formula	space group	case	functional	result
Rb$_2$AuCl	R$\bar{3}$m	(10$\bar{1}$0) face, 8.1 Å film	optB88-vdW	electron affinity 2.7 eV
Tl$_4$C$_2$SeS$_5$	C2	-	GGA-PBEsol	ΔH$_f$ 0.0 eV/atom